First-principles data

rhombohedral NaVCl$_{6}$ (space group R-3, rhombohedral) / BEEF-vdW / enthalpy of formation -1.3 eV per atom
GeInSbSe (space group P3m1) / LDA (remark: doubtful: it relaxed to a cell whose proportions differ from the given one's by over 8%) / enthalpy of formation -0.2 eV per atom
monoclinic ordered HgS$_{0.25}$Te$_{0.75}$ (space group Cm, monoclinic) / r²SCAN / enthalpy of formation -0.2 eV per atom
InGaP2 (space group P3m1) / LDA / enthalpy of formation -0.3 eV per atom
Sn2ClF5 (space group I4mm) / LDA / enthalpy of formation -2.3 eV per atom
TiSi2-type TiGe$_{2}$ / optB88-vdW / enthalpy of formation -0.3 eV per atom
BiAuF6 (space group Fm-3m) / r²SCAN+rVV10 (remark: doubtful: a missing or small moment may come from starting with too little spin, or none) / enthalpy of formation -1.7 eV per atom
trigonal Cs$_{2}$ZrCl$_{6}$ (space group P-3m1, trigonal) / PBEsol / enthalpy of formation -2.1 eV per atom [measured: Cs2ZrCl6 (Fm-3m): formation enthalpy -1992 kJ/mol, or -2.294 eV/atom (298 K)]
rhombohedral HgSiF$_{6}$ (space group R-3, rhombohedral) / HSE06 / enthalpy of formation -2.7 eV per atom
rhombohedral Hf$_{2}$CdC (space group R3m, rhombohedral) / r²SCAN+SOC (remark: doubtful: it includes the strain energy of another functional's geometry) / enthalpy of formation -0.6 eV per atom
hexagonal SrIrZn (space group P-6m2, hexagonal) / PBEsol / enthalpy of formation -0.1 eV per atom
rhombohedral La$_{2}$RuTe (space group R-3m, rhombohedral) / PET-OMat-S (machine-learned potential) / enthalpy of formation -0.8 eV per atom
orthorhombic ordered Hf$_{0.25}$Zr$_{0.75}$Pt$_{2}$ (space group Immm, orthorhombic) / PET-OMAD-S (machine-learned potential) / enthalpy of formation -1.0 eV per atom
AuInSTe (space group I212121) / r²SCAN / enthalpy of formation -0.3 eV per atom
monoclinic MgGe$_{2}$I$_{6}$ (space group C2/m, monoclinic) / r²SCAN+rVV10 / enthalpy of formation -0.9 eV per atom
Bi2SbAsSe2Te4 (space group Pm) / PET-OMAD-S+D3(BJ) (machine-learned potential) / enthalpy of formation -0.2 eV per atom